DFT results

At the r2SCAN level, the (100) surface of Pb2NiTeO6 in C2/m shows a surface energy of 0.69 J/m^2. At the r2SCAN level, the (013) surface of Ga3AlN4 in Pm shows a surface energy of 2.09 J/m^2. At the r2SCAN level, the (11-28) Hf3VB8 surface in P6/mmm, #191 shows a surface energy of 2.90 J/m^2. According to r2SCAN, the (100) RbIrTaO6 surface in P4122, #91 (remark: perhaps lowered by a distortion) has a surface energy of 0.88 J/m^2. At the r2SCAN level, the (100) Li2CuTaSe4 surface in P-42m, #111 (remark: may be polar) shows a surface energy of 0.48 J/m^2. According to PBEsol, the (10-14) LiYSi surface in P63/mmc, #194 has a surface energy of 1.14 J/m^2. According to r2SCAN, the (100) PdPtP4 surface in P21/c, #14 has a surface energy of 1.38 J/m^2. At the r2SCAN+rVV10 level, the (0001) Zr2Te3 surface in R-3, #148 shows a surface energy of 0.75 J/m^2. At the r2SCAN+rVV10 level, the (111) surface of Cs2NiTe2 in Cmmm (no spin) shows a surface energy of 0.41 J/m^2. According to r2SCAN+U, the (10-11) Ni4SiO7 surface in P63, #173 (remark: may be polar) has a surface energy of 1.29 J/m^2. According to r2SCAN, the (103) SrMgBiH surface in P4/nmm, #129 (remark: may be polar) has a surface energy of 0.62 J/m^2. According to PBEsol, the (210) HoScZn surface in Pnma, #62 has a surface energy of 1.32 J/m^2. At the r2SCAN+rVV10 level, the (10-11) surface of AgBiTi2O6 in R3 shows a surface energy of 1.07 J/m^2. According to r2SCAN, the (110) AgAu2Ge2Si3P6 surface in I-42m, #121 (remark: may be polar) has a surface energy of 0.94 J/m^2. According to r2SCAN+rVV10, the (11-20) CdTiSnSe4Br2 surface in P3m1, #156 has a surface energy of 0.50 J/m^2. According to r2SCAN, the (13-41) Ba3Bi3TaO12 surface in R-3m, #166 has a surface energy of 0.71 J/m^2. At the r2SCAN level, the (001) surface of MoB2O6 in C2 (remark: perhaps lowered by a distortion) shows a surface energy of 0.38 J/m^2. At the r2SCAN+rVV10 level, the (110) oxygen difluoride surface in Aea2, #41 shows a surface energy of 0.09 J/m^2. According to r2SCAN+rVV10, the (101) Ag2Hg2CdTe4 surface in I-42m, #121 has a surface energy of 0.29 J/m^2. At the r2SCAN+rVV10 level, the (310) surface of Zr3Ag in Pm-3m shows a surface energy of 1.95 J/m^2. At the r2SCAN level, the (111) HfCu4Si2 surface in P42/mnm, #136 shows a surface energy of 1.83 J/m^2. At the r2SCAN+rVV10 level, the (010) GaAl4Sb5 surface in Imm2, #44 shows a surface energy of 0.72 J/m^2. At the r2SCAN level, the (110) HgCdIn4Se8 surface in F-43m, #216 (remark: may be polar) shows a surface energy of 0.38 J/m^2. At the r2SCAN level, the (112) HP3-silicon(IV) sulfide surface shows a surface energy of 0.66 J/m^2. According to r2SCAN+rVV10, the (10-10) Ba6HfTe4S6 surface in P-3, #147 has a surface energy of 0.39 J/m^2. At the r2SCAN level, the (11-20) CaNd3Sc4Te8 surface in R3m, #160 shows a surface energy of 0.63 J/m^2. At the r2SCAN level, the (100) Ca3Be3Te2O12 surface in Ia-3d, #230 shows a surface energy of 1.72 J/m^2. According to r2SCAN, the (100) Ca2GeSe4 surface in Pnma, #62 has a surface energy of 0.46 J/m^2. According to PBEsol, the (210) MgPdAs surface in F-43m, #216 has a surface energy of 1.04 J/m^2. According to PBEsol, the (010) Cs2RbBi2NbV2O12 surface in C2/c, #15 has a surface energy of 0.30 J/m^2. At the r2SCAN level, the (10-1) Mg5CdS6 surface in C2/m, #12 shows a surface energy of 0.47 J/m^2. At the r2SCAN level, the (111) surface of Mg8Pd9Sn8 in F-43m (another cut) shows a surface energy of 0.97 J/m^2.